Calculated properties

GeSi3O8 (space group C2), -1.6% uniaxial strain along [100] / rigid-ion Morse (force field) / energy relative to the unstrained cell: 0.504 meV/atom / uniaxial stress, positive in tension: -0.693 GPa
monoclinic PbSiGe2 (space group Cm, No. 8) / PBE / formation energy: 0.22 eV/atom
TiV2NbO8 (space group Pm) / PBEsol / formation energy: -2.61 eV/atom
orthorhombic NbSi3C2Ge2 (space group Amm2, No. 38), at 10 GPa / rev-vdW-DF2 / density of states within about 0.2 eV of the Fermi level: 0.305 states/eV per atom